Calculated properties

H-terminated Si(100)-(2×1) (one H per dimer atom), band of the antisymmetric Mo-Cl stretch of Cl bonded to Mo (the higher in wavenumber of 2 such; one mode per cell) at the reacting site after the step Si-H* + MoCl5 → Si-MoCl4* + HCl, A_cell = 1.2 nm² by rev-vdW-DF2 (remark: the product may have lower forms) → harmonic wavenumber 408 cm^-1
amorphous SiO2 with 4.1 OH/nm², band of the antisymmetric C-H stretch of CH2 bonded to two C (mixed with the antisymmetric C-H stretch of CH2 bonded to C and Si; one mode per cell) at the reacting site after the step O-H* + Si(nPr)Cl3 → O-Si(nPr)Cl2* + HCl, A_cell = 1.5 nm² by rev-vdW-DF2 (remark: such values missed their lab check in r2SCAN+rVV10; one small patch, and a learned potential made the glass; the product may have lower forms) → harmonic wavenumber 2952 cm^-1